DFT results

Q: What does HSE06 on r2SCAN geometries give for amorphous In-Ga-Zn oxide (In:Ga:Zn = 2:1:1) (defect-free) (remark: such values missed their lab check, which had only other elements; a learned potential made the glass)?
A: The mean size of the quadrupole coupling C_Q of ¹¹⁵In (mean over 7 quenched samples) is 210 MHz, the mean size of the quadrupole coupling C_Q of ¹¹⁵In (lowest of 7 quenched samples) is 194 MHz, the mean size of the quadrupole coupling C_Q of ¹¹⁵In (highest of 7 quenched samples) is 220 MHz and the scatter (1σ) of the mean size of the quadrupole coupling C_Q of ¹¹⁵In (over 7 quenched samples) is 9 MHz.

Task: estimate the RPBE//rev-vdW-DF2 result for the reaction SiClOH* → OH* + SiCl* on Mo/Si-terminated tetragonal MoSi2(110).
Answer: activation barrier from the adsorbed reactant 1.07 eV

Q: What does r2SCAN with HSE06 band edges give for a substitutional P impurity at the N site in Al7InN8 in Cm, no. 8 (ordered alloy, Wyckoff position 2a, coordinated by 4 Al at an average distance of 1.94 Å) (remark: the host's gap may be too narrow)?
A: The transition level above valence band (+1/0) is 0.99 eV and the transition level below conduction band (+1/0) is 3.54 eV.

Task: estimate the transition-state theory on optB88-vdW//r2SCAN+rVV10 result for the reaction Hf(NMe2)4 → Hf(NMe2)3* + NMe2* (Hf(NMe2)4 = tetrakis(dimethylamido)hafnium) at a full inhibitor layer of CF3COOH (bound by CF3COOH → C2O2F3* + ½ H2; 6.1 per nm²) on bare Cu(111) (1.48 nm² cell, gas at 10 Pa) (remark: not checked against measurements; a lower path may exist; from a constrained structure, not a true saddle; the adsorbed precursor is ionized, so this holds only at about one per cell; the final products' energy is unknown; the inhibitors move aside, over an unknown barrier; with estimated vibrations).
Answer: log10 of the net rate per site in s⁻¹, ignoring competing reactions (150 °C) -49.3, log10 of the net rate per site in s⁻¹, ignoring competing reactions (250 °C) -40.8 and log10 of the net rate per site in s⁻¹, ignoring competing reactions (350 °C) -35.1

Task: estimate the ωB97M-V//ωB97X-D3(BJ) result for the dissociation of rearranged PtCl4⁺ into PtCl3 and Cl⁺ in the gas phase (remark: not checked against measurements; a ground state's spin is unsure).
Answer: dissociation energy at 0 K 4.35 eV

Task: estimate the r2SCAN-D4//PBE0-D3(BJ) result for the gas-phase reaction SiH3Me + NH3 → SiH3(NH2) + CH4.
Answer: reaction enthalpy at 298 K -46.8 kJ/mol

Task: estimate the HSE06 result for W-site vacancy in a freestanding trigonal-prismatic (2H) WS2 monolayer (remark: such sites, shapes and spins missed their lab check).
Answer: net spin moment (charge +1) 1 μB, net spin moment (charge 0) 0.0 μB and net spin moment (charge -1) 1 μB

Q: What does CCSD(T)//ωB97X-D3(BJ) give for the ligand redistribution ZrF4(g) + Al(CH3)3(g) → Zr(CH3)F3(g) + Al(CH3)2F(g) (remark: not checked against measurements)?
A: The reaction enthalpy at 298 K is 13.8 kJ/mol.

Q: What does RPBE on r2SCAN geometries give for Al substituting for Ta at the unstable stacking fault for 1/2[1-11] slip on (110) in Ta in Im-3m, no. 229 (remark: not checked against measurements)?
A: The segregation energy (on the site nearest the fault plane, negative if bound) is -0.109 eV.

Q: What does PBEsol ΔSCF on HSE06 geometries give for a Si atom (bonded to 2 O at 1.62 to 1.63 Å and 2 Si at 2.40 to 2.43 Å; 1.4 Å from the defect's centre; 0.1 Å into the amorphous SiO2 from the interface) at an O vacancy (charge 0; 1.4 Å into the amorphous SiO2 from the interface) in a stack of SiO2/Si(001) interface (remark: atoms' shifts narrowly missed their lab check; one small model of the interface; the frozen core made Si's shifts 12% too large in test molecules)?
A: The core-level Si 2p binding-energy shift (relative to the same atom without the defect) is -0.38 eV, the initial-state part of the Si 2p shift (relative to the same atom without the defect) is -0.06 eV and the final-state (screening) part of the Si 2p shift (relative to the same atom without the defect) is -0.32 eV.

Q: What does r2SCAN with a full core hole give for an O atom (of a hydroxyl; neighbours Zn at 2.12 Å (which has 4 O), In at 2.22 Å (6 O), In at 2.23 Å (5 O); H at 0.975 Å; 0.97 Å from the defect) at interstitial H (charge +1; as a hydroxyl; nearest metals In at 2.5 Å, Zn at 2.6 Å, In at 2.8 Å, In at 2.8 Å and Zn at 2.8 Å) in a-InGaZnO (In:Ga:Zn = 3:1:1) (remark: such values missed their lab check; a learned potential made the glass; includes a lasting rearrangement of the glass)?
A: The shift of the onset of the O K-edge absorption (relative to the same atom without the defect) is 2.33 eV and the shift of the centroid of the O K-edge absorption (relative to the same atom without the defect) is 1.06 eV.

Q: What does PBE0-D3(BJ)//ωB97X-D3(BJ) give for dissociative electron capture by gaseous ReO3Cl to give ReO2Cl + O⁻ (remark: not checked against measurements)?
A: The thermochemical threshold energy at 0 K is 4.57 eV.

Q: What does ωB97M-V//ωB97X-D3(BJ) give for the gas-phase dissociative ionization e⁻ + SiH3O → SiH3⁺ + O + 2 e⁻ (parent molecule: siloxy radical) (remark: not checked against measurements)?
A: The thermochemical threshold energy at 0 K is 12.63 eV.

Task: estimate the r2SCAN result for Bi substituting for Al at the Σ7 (321)[-111] symmetric tilt grain boundary in fcc Al (Bi at one atom per 0.30 nm² of GB, loading along the GB normal at 0 K, no Poisson relaxation, 52-site bicrystal cell, narrowest dimension 4.9 Å, GB separation 14 Å, strain from clean bicrystal length L0, σ > 0 in tension) (remark: a rearranged structure's, as it has already given way in part).
Answer: normal stress (at 12% strain) 4.6 GPa, normal stress (at 15% strain) 5.9 GPa, normal stress (at 15.75% strain) 5.7 GPa, normal stress (at 16.5% strain) 5.0 GPa and normal stress (at 18% strain) 4.4 GPa

Task: estimate the PBEsol result for S at the Mo/TiN coincidence phase boundary, (110) plane of Mo against the N-terminated (111) plane of TiN (Γ = 1/0.98 atoms/nm², 14:13 interface supercell, twisted by 0.8°, TiN lattice strained 0.2% and -2.7%) (remark: the same calculation in r2SCAN missed its lab check; an idealized interface, with no sites tried inside the TiN; the fracture surfaces are metastable).
Answer: Rice-Wang change in the work of separation per solute atom (negative if embrittling) (solute on the Mo fracture surface) -4.27 eV

Task: estimate the LDA on r2SCAN+rVV10 geometries result for a t-ZrO2 (100) slab in vacuum (P42/nmc, 8 cation layers) (indices based on a 3.6 × 3.6 × 5.2 Å unit cell, F substituted for 1 O per 37 Å² on each face, 2 F per O removed) (remark: not checked against measurements; it may have no barrier to the lower form; only metastable).
Answer: surface energy (mean of both faces, relative to the crystal and free HF and H2O at 0 K) 0.44 J/m2, energy relative to the bulk monoclinic (P21/c) phase and free HF and H2O at 0 K 183.4 meV per cation and magnitude of the difference between its faces' vacuum levels 0.00 eV